{"formula": "Ge2Si5C", "sg": "Cm", "case": "substitutional B impurity at the Si site (BSi) (site 4 of 5), substitution level 1/30", "xc": "r²SCAN", "substitutional energy [eV]": 1.7}
{"formula": "Cs2NH5", "sg": "Cm", "case": "(010) surface, 6.6 Å film", "xc": "HSE", "surface formation energy [J/m2]": 0.1}
{"formula": "Mo2S2SeTe", "case": "sheet", "xc": "HISS", "computed largest gap near EF [eV]": 2.087, "computed energy separation between the highest filled and lowest empty states [eV]": 2.087}
{"formula": "Ta2Al", "sg": "I4_1/amd", "case": "(0 0 1) surface, d_slab = 6.5 Å", "xc": "r²SCAN", "average distance from each atom to its closest neighbor [Å]": 2.809, "slab thickness d between the centres of the outermost atoms [Å]": 4.311, "smallest interatomic separation [Å]": 2.808}
{"formula": "ordered Si0.5Sn0.5", "sg": "P2/m", "case": "neutral Si antisite on the Sn site (SiSn) (next to 4 Sn), supercell size: 24 atoms, chemical potential limit: Sn-rich", "xc": "HSE", "remark": "doubtful: it includes the strain energy of another functional's geometry", "formation energy [eV]": -0.6}
{"formula": "Ba3W2O9", "sg": "R-3c", "case": "substitutional Ga impurity at the W site (GaW), substitution level 1/4", "xc": "r²SCAN", "total spin magnetic moment of the cell [Bohr magnetons]": 3, "largest on-site spin moment [Bohr magnetons]": 0.604}
{"formula": "TiPdGe", "sg": "P31m", "case": "substitutional Nb impurity at the Ti site (NbTi), substitution level 1/9", "xc": "GGA-PBEsol", "electronic DOS in a window of about ±0.4 eV centered on the Fermi energy [states/eV per atom]": 0.613}
{"formula": "La2Rh2In", "sg": "P4/mbm", "case": "(100) surface, 11.4 Å film", "xc": "r²SCAN", "surface formation energy [J/m2]": 1.0}
{"formula": "Mo2BC", "sg": "Cmcm", "xc": "HSE", "electronic DOS in a window of about ±0.2 eV centered on the Fermi energy [states/eV per atom]": 0.293}
{"formula": "LaAg2Sn2", "sg": "I4/mmm", "case": "(100) surface, 9.0 Å film", "xc": "PET-OMAD-S (machine-learned potential)", "surface formation energy [J/m2]": 0.9}
{"formula": "Y3NpSb4", "sg": "Pm-3m", "xc": "HSE", "computed E_gap [eV]": 0.0}
{"formula": "YCu4As2", "sg": "P42/mnm", "case": "(100) surface, 3.7 Å film", "xc": "r²SCAN", "electronic DOS in a window of about ±0.2 eV centered on the Fermi energy [states/eV per atom]": 0.442}
{"formula": "In2Ga4As3Sb3", "sg": "P31m", "case": "(10-10) surface, d_slab = 19.1 Å", "xc": "r²SCAN", "average distance from each atom to its closest neighbor [Å]": 2.530, "slab thickness d between the centres of the outermost atoms [Å]": 17.74, "smallest interatomic separation [Å]": 2.399}
{"formula": "SrSnO3", "sg": "Imma", "case": "substitutional Ba impurity at the Sr site (BaSr), substitution level 1/6", "xc": "MS1", "remark": "doubtful: it includes the strain energy of another functional's geometry", "substitutional energy [eV]": 0.2}
{"formula": "NiPt", "sg": "C2/m", "xc": "r²SCAN", "cell parameter a [Å]": 5.335, "b-axis length [Å]": 5.335, "c [Å]": 7.852}
{"formula": "ordered Mg0.4Cd0.6S", "sg": "R3m", "case": "neutral missing Mg atom (VMg) (site 1 of 2), 30-atom supercell", "xc": "r2SCAN+rVV10", "computed largest gap near EF [eV]": 2.023, "computed energy separation between the highest filled and lowest empty states [eV]": 0.000}
{"formula": "zinc-blende HgSe", "sg": "F-43m", "case": "substitutional Co impurity at the Hg site (CoHg), 6.25% Co-doped", "xc": "r²SCAN", "cell parameter a [Å]": 6.140, "mean dopant–neighbour distance over the 4 closest atoms [Å]": 2.424, "volume change per atom [%]": -2.109}
{"formula": "Y4N2STe2", "sg": "C2/m", "xc": "LDA", "hole effective mass (harmonic mean over directions) [m_e]": 0.344}
{"formula": "ZrTi2AgN", "sg": "P4/mmm", "xc": "OFR2", "electronic DOS in a window of about ±0.4 eV centered on the Fermi energy [states/eV per atom]": 0.783}
{"formula": "BaAlSnH", "case": "(11-20) film, about 11 Å thick (on the ordered crystal's own axes), with F for the outermost H", "xc": "GGA-PBEsol", "CBM depth below vacuum [eV]": 3.5}
{"formula": "ordered Hf0.8Zr0.2Se2", "sg": "C2/m", "case": "freestanding sheet, 2L", "xc": "LDA", "CBM depth below vacuum [eV]": 5.3}
{"formula": "LaTi2Rh2", "sg": "I4/mmm", "case": "substitutional Lu impurity at the La site (LuLa), substitution level 1/5", "xc": "r2SCAN+rVV10", "substitutional energy [eV]": 0.0}
{"formula": "MgSnO2", "sg": "Fmm2", "case": "substitutional Na impurity at the Mg site (NaMg) (site 1 of 2), 16.7% Na-doped", "xc": "HSE06+D3(BJ)", "computed largest gap near EF [eV]": 3.338, "computed energy separation between the highest filled and lowest empty states [eV]": 0.000}
{"formula": "LaYIrGa", "sg": "Amm2", "case": "(0 1 0) surface, d_slab = 10.4 Å", "xc": "HISS", "electronic DOS in a window of about ±0.2 eV centered on the Fermi energy [states/eV per atom]": 0.594}
{"formula": "Mg2Pd", "sg": "I4/mcm", "case": "(1 0 0) surface, d_slab = 6.3 Å", "xc": "r²SCAN", "average distance from each atom to its closest neighbor [Å]": 2.637, "slab thickness d between the centres of the outermost atoms [Å]": 5.163, "smallest interatomic separation [Å]": 2.627}
{"formula": "Ag4SiSe4", "sg": "Cm", "case": "(010) surface, 17.6 Å film", "xc": "r²SCAN", "average distance from each atom to its closest neighbor [Å]": 2.450, "slab thickness d between the centres of the outermost atoms [Å]": 17.31, "smallest interatomic separation [Å]": 2.243}
{"formula": "V5MoFe4", "sg": "P4/mmm", "xc": "PBEsol+DMFT", "computed E_gap [eV]": 0.0}
{"formula": "CsPb2Cl5", "sg": "Immm", "case": "(1 0 0) surface, d_slab = 10.8 Å", "xc": "HLE16", "ionization potential (IP) [eV]": 7.7}
{"formula": "TiSi", "sg": "Cmcm", "xc": "HISS", "electronic DOS in a window of about ±0.4 eV centered on the Fermi energy [states/eV per atom]": 0.312}
{"formula": "Ti5IrGa2", "sg": "I4/mmm", "case": "(1 0 0) surface, d_slab = 4.5 Å", "xc": "MACE-MPA-0 (machine-learned potential)", "surface formation energy [J/m2]": 1.6}
{"formula": "MgSc3In2", "sg": "P4/mmm", "case": "(110) surface, 10.0 Å film", "xc": "GGA-PBEsol", "electronic DOS in a window of about ±0.2 eV centered on the Fermi energy [states/eV per atom]": 1.083}
{"formula": "powellite (CaMoO4)", "case": "(1 0 1) surface, d_slab = 4.7 Å", "xc": "HISS", "ionization potential (IP) [eV]": 9.0}